First-principles data

a-InZnO (In:Zn = 1:1), O atom (bonded to 1 In and 3 Zn; to 2 In and 3 Zn without the defect; 2.41 Å from the defect) at an O vacancy (charge +2; the missing O was bonded to 2 In and 2 Zn; nearest metals Zn at 2.1 Å, In at 2.3 Å, In at 2.5 Å, Zn at 3.0 Å and Zn at 3.1 Å) | HSE06 on r2SCAN geometries (remark: such values missed their lab check; a learned potential made the glass; the sign means little, as η is near 1) | ¹⁷O quadrupolar coupling constant C_Q: -1.48 MHz
melt-quenched amorphous InGaZnO₄ (quench rate 270 K/ps), O atom (of a hydroxyl; neighbours Zn at 1.95 Å (which has 4 O), Zn at 2.24 Å (5 O), In at 2.25 Å (6 O); H at 0.967 Å; 0.97 Å from the defect) at interstitial H (charge -1; as a hydroxyl; nearest metals Zn at 2.4 Å, Zn at 2.4 Å, In at 2.5 Å, Ga at 2.6 Å and In at 2.6 Å) | LAK on r2SCAN geometries (remark: such values missed their lab check; a learned potential made the glass; metals trap two of the electrons, and in HSE06 such forms are almost never as stable as charge +1) | ¹⁷O quadrupolar coupling constant C_Q: -6.61 MHz | quadrupolar asymmetry parameter ηQ: 0.25
amorphous InGaZnO_x (In/Ga/Zn molar ratio 1/3/2), O atom (bonded to 2 Ga and 1 Zn; to 3 Ga without the defect; 1.81 Å from the defect) at an O vacancy holding two H (charge +2; as one H on metal and a hydroxyl; the missing O was bonded to 2 Ga and 1 Zn; nearest metals Ga at 1.7 Å, Zn at 1.9 Å, Ga at 2.5 Å, Ga at 3.1 Å and In at 3.5 Å) | r2SCAN (remark: such values missed their lab check; a learned potential made the glass) | ¹⁷O quadrupolar coupling constant C_Q: 5.14 MHz | quadrupolar asymmetry parameter ηQ: 0.28
amorphous In-Ga-Zn oxide (In:Ga:Zn = 2:2:1), O atom (bonded to 1 In, 1 Ga and 1 Zn at 1.89 to 2.12 Å) (the higher in coupling of 2 such), defect-free, quenched sample 6 | HSE06 on r2SCAN geometries (remark: such values missed their lab check; a learned potential made the glass) | ¹⁷O quadrupolar coupling constant C_Q: 6.25 MHz
amorphous In-Ga-Zn oxide (In:Ga:Zn = 1:3:6), O atom (bonded to 1 In and 3 Zn; 3.42 Å from the defect) at an O vacancy (charge +2; the missing O was bonded to 1 Ga and 3 Zn; nearest metals Zn at 1.9 Å, Zn at 2.4 Å, Ga at 2.8 Å, Zn at 3.0 Å and Zn at 3.1 Å) | r2SCAN (remark: such values missed their lab check; a learned potential made the glass) | ¹⁷O quadrupolar coupling constant C_Q: -2.21 MHz | quadrupolar asymmetry parameter ηQ: 0.87
amorphous InGaZnO_x (In/Ga/Zn molar ratio 1/1/4), O atom (bonded to 3 In and 1 Zn; 3.88 Å from the defect) at interstitial H (charge +1; as a hydroxyl; nearest metals Ga at 2.4 Å, Zn at 2.6 Å, In at 2.6 Å, Ga at 3.1 Å and Ga at 3.5 Å) | HSE06 on r2SCAN geometries (remark: such values missed their lab check; a learned potential made the glass) | ¹⁷O quadrupolar coupling constant C_Q: 2.81 MHz
a-GaZnO (Ga:Zn = 1:1), O atom (bonded to 1 Ga and 2 Zn; 3.74 Å from the defect) at interstitial H (charge -1; as a hydroxyl; nearest metals Ga at 2.4 Å, Zn at 2.4 Å, Ga at 2.7 Å, Ga at 2.8 Å and Ga at 2.8 Å) | HSE06 on r2SCAN geometries (remark: such values missed their lab check; a learned potential made the glass; metals trap two of the electrons, and in HSE06 such forms are almost never as stable as charge +1; includes a lasting rearrangement of the glass) | ¹⁷O quadrupolar coupling constant C_Q: 5.09 MHz
amorphous In-Ga oxide (In:Ga = 3:1), O atom (bonded to 2 In and 1 Ga; 3.99 Å from the defect) at an O vacancy (charge +2; the missing O was bonded to 3 In; nearest metals In at 2.3 Å, In at 2.5 Å, In at 2.6 Å, In at 2.6 Å and Ga at 3.5 Å) | r2SCAN (remark: such values missed their lab check; a learned potential made the glass) | ¹⁷O quadrupolar coupling constant C_Q: 5.58 MHz | quadrupolar asymmetry parameter ηQ: 0.28
amorphous InGaZnO_x (In/Ga/Zn molar ratio 3/1/2), O atom (bonded to 1 In, 1 Ga and 2 Zn at 1.87 to 2.15 Å), defect-free, melt-quenched sample 1 | r2SCAN (remark: such values missed their lab check; a learned potential made the glass) | ¹⁷O quadrupolar coupling constant C_Q: 2.79 MHz | quadrupolar asymmetry parameter ηQ: 0.61
amorphous In-Ga-Zn oxide (In:Ga:Zn = 5:1:3), O atom (bonded to 3 In; 3.26 Å from the defect) at an O vacancy holding one H (charge +1; as H on metal; the missing O was bonded to 2 In, 1 Ga and 1 Zn; nearest metals In at 2.0 Å, In at 2.2 Å, Zn at 2.5 Å, Ga at 2.8 Å and Zn at 3.6 Å) | LAK on r2SCAN geometries (remark: such values missed their lab check; a learned potential made the glass; the structure isn't a minimum in HSE06) | ¹⁷O quadrupolar coupling constant C_Q: 5.41 MHz
a-InZnO (In:Zn = 1:3), O atom (bonded to 1 In and 3 Zn at 1.95 to 2.28 Å), defect-free, melt-quenched sample 4 | HSE06 on r2SCAN geometries (remark: such values missed their lab check; a learned potential made the glass) | ¹⁷O quadrupolar coupling constant C_Q: 3.41 MHz
amorphous InGaZnO_x (In/Ga/Zn molar ratio 4/2/3), O atom (bonded to 1 In and 2 Ga; 3.14 Å from the defect) at interstitial H (charge -1; as a hydroxyl; nearest metals Ga at 2.3 Å, Zn at 2.5 Å, Zn at 2.5 Å, Zn at 2.5 Å and Ga at 2.6 Å) | r2SCAN (remark: such values missed their lab check; a learned potential made the glass; it may ionize in a larger cell; metals trap two of the electrons, and in HSE06 such forms are almost never as stable as charge +1) | ¹⁷O quadrupolar coupling constant C_Q: -4.22 MHz | quadrupolar asymmetry parameter ηQ: 0.60